Simulation summary

* Hf$_{3}$Ti$_{3}$Ni$_{4}$Zn$_{2}$ in I4/mmm, No. 139, I4/mmm ordering, 100% unlike pairs: DFT (r2SCAN) DOS within ~0.4 eV of E$_{F}$ 1.082 states/eV per atom
* CF$_{5}$NS$_{2}$ in P$\bar{1}$, No. 2: HSE06+BSE binding energy of the lowest zero-momentum exciton 3.629 eV
* CrMn$_{2}$Pd in Fm$\bar{3}$m, No. 225: DFT (r2SCAN) (remark: doubtful: the cell is unstable against strain in DFT) Hill-averaged shear modulus G$_{H}$ 39.88 GPa, Young's modulus E in the Hill approximation 106.8 GPa, elastic modulus C$_{11}$ 133.4 GPa, elastic modulus C$_{12}$ 99.68 GPa, elastic modulus C$_{44}$ 70.11 GPa, Poisson's ratio (Hill) 0.339
* CdCr$_{2}$VO$_{6}$ in R3, No. 146, R3 ordering, 100% unlike pairs: hybrid DFT (HSE06) highest spin moment of any atom 2.913 μ_B